First-principles data

V atom dissolved interstitially in amorphous Si₃N₄, q = 0, average of the lowest-energy sites of the cells
functional: r2SCAN
remark: a learned potential made the glass; the guest binds to a flaw of the glass in some cells
Bader charge of V: 1.36 e
net spin moment: 2.5 μB

TiAlN2 (I41/amd), V on Al's site, an ordered alloy
functional: r2SCAN
Bader charge of V: 1.51 e
magnetic moment of V: 1.20 μB
relaxation volume: 0.9 Å³
shortest V-N distance: 2.07 Å

vanadium in place of an ruthenium atom in amorphous Ru₅₀Ti₅₀, sample mean, one value per site
functional: r2SCAN
remark: a learned potential made the glass
Bader charge of V: 0.31 e
Bader volume of V: 13.6 Å³
magnetic moment of V: 0.8 μB
distance from V to its nearest atom: 2.43 Å

Nb4N3 (I4/mmm), V migration by the interstitial mechanism
functional: r2SCAN
Bader charge of V (at the transition state): 0.73 e
magnetic moment of V (at the transition state): 0 μB
relaxation volume (at the transition state): 22.6 Å³
shortest V-N distance (at the transition state): 1.87 Å
shortest V-Nb distance (at the transition state): 2.22 Å